{"formula": "Sm₂O₂Se (011̄1)/SiB₃ (110)", "xc": "r2SCAN+rVV10", "work of separation [J/m²]": 1.31, "shortest distance across [Å]": 1.45, "interface dipole [eV]": -1.26}
{"formula": "Pb (111)/MgO (001) stack", "experimental value": "Pb on MgO: work of adhesion 0.57 J/m² ((100) face, solid metal particles, ultrahigh vacuum, adsorption calorimetry)", "xc": "r2SCAN+rVV10", "remark": "this method failed a lab check: a work of adhesion's change between two substrates", "work of separation [J/m²]": 0.44, "work of adhesion (at most twice the metal's surface energy) [J/m²]": 0.44, "contact angle [degrees]": 93}
{"formula": "Al₂TiO₅ (010)/GaSb (110)", "xc": "r2SCAN+rVV10", "work of separation [J/m²]": 0.44, "shortest distance across [Å]": 1.95, "interface dipole [eV]": 0.40}
{"formula": "Hf (0001)/trigonal SiO₂ (101̄0)", "xc": "r2SCAN+rVV10", "shortest distance across [Å]": 2.17}
{"formula": "TaP (101)/InAs (110)", "xc": "r2SCAN+rVV10", "shortest distance across [Å]": 2.63, "interface dipole [eV]": 0.23}
{"formula": "HfSi on Si(001), with segregated C", "xc": "r2SCAN with HSE06 band edges", "remark": "this method failed its lab check", "electron barrier [eV]": 0.49, "hole barrier [eV]": 0.63}
{"formula": "P21/c La2Si2O7(011) on I41/a SrWO4(001)", "xc": "r2SCAN+rVV10", "work of separation [J/m²]": 1.01, "shortest distance across [Å]": 2.39, "interface dipole [eV]": -2.84}
{"formula": "Si in place of Ga at the interface of NiAl(001) on GaAs(001)", "case": "0.78×10¹⁴ per cm²", "xc": "r2SCAN", "remark": "the reference site may not be converged; an idealized interface; this method failed its lab check on Si and Ge", "segregation energy (from the interior of GaAs) [eV]": -0.60}
{"formula": "LaRh (010)/ZrCoBi (100)", "xc": "r2SCAN+rVV10", "remark": "this method failed a lab check: work of separation", "work of separation [J/m²]": 1.76}
{"formula": "1L-BiOI/ZrSiS interface", "xc": "r2SCAN+rVV10 with HSE06 band edges", "remark": "this method failed a lab check: a barrier's change between two contacts, against spectra", "hole barrier [eV]": 2.027}
{"formula": "NiSi2 on H-terminated diamond(111)", "xc": "r2SCAN with HSE06 band edges", "remark": "this method failed its lab check", "electron barrier [eV]": 4.81, "hole barrier [eV]": 0.49}
{"formula": "Y₂C (0001)/MgNb₂O₆ (100)", "xc": "r2SCAN+rVV10", "shortest distance across [Å]": 2.10, "interface dipole [eV]": 1.60}
{"formula": "crystalline TaC on amorphous HfSiO4 with 2 O/nm² between them", "xc": "r2SCAN with HSE06 band edges", "remark": "a learned potential made the glass; doubtful", "hole barrier [eV]": 3.536}
{"formula": "Sb contact on InAlAs₂ (110)", "xc": "r2SCAN", "interface energy [J/m²]": 0.63}
{"formula": "cubic CdSe (100) contacted by Ag (100)", "experimental value": "Ag on CdSe: Schottky barrier for electrons 0.43 eV (vacuum-cleaved, photoresponse)", "xc": "r2SCAN+rVV10 with HSE06 band edges", "remark": "this method failed a lab check: a barrier's change between two metals on one substrate", "electron barrier [eV]": 0.00, "hole barrier [eV]": 1.39}
{"formula": "CaSi contact on CdSe (0001̄)", "xc": "r2SCAN", "interface energy [J/m²]": -2.06}